{"formula": "Hg4 Mg1 S5", "sg": "R3m, no. 160", "xc": "DFT-r2SCAN", "remark": "without LO-TO splitting", "ω_max(Γ) [cm^-1]": 356}
{"formula": "Ga3 Ir1 La1", "sg": "I4mm, no. 107", "xc": "SOGGA", "remark": "without LO-TO splitting", "ω_max(Γ) [cm^-1]": 241}
{"formula": "Pd5ZnSe", "sg": "P4/mmm", "xc": "vdW-DF3-opt1", "electronic density of states near the Fermi level (within about 0.2 eV) [states/eV per atom]": 0.272}
{"formula": "Li2 Na1 S2 Se2 V1", "sg": "Cmm2, no. 35", "xc": "r²SCAN+D3(BJ)-ATM", "largest normal-mode wavenumber at the simulation cell's Brillouin-zone center [cm^-1]": 519.9, "enthalpy of mixing ΔH_mix from the Cmm2 end members Li3VS2Se2 and Na3VS2Se2 [meV per atom]": -3.247}
{"formula": "Ag1 Al1 Sn1 Te4", "sg": "I-4, no. 82", "xc": "TASK", "directionally averaged hole effective mass (harmonic mean) [m_e]": 0.315}
{"formula": "In1 Ru3 Ti4", "sg": "P4/mmm, no. 123", "xc": "DFT-PBEsol", "bulk resistivity at room temperature [μΩ·cm]": 32.5}
{"formula": "AgBiO2", "sg": "C2/m", "xc": "DFT-r2SCAN", "static relative permittivity": 21.0}
{"formula": "CaPdNiP2", "sg": "F222", "xc": "HISS", "theoretical bandgap energy [eV]": 0.00}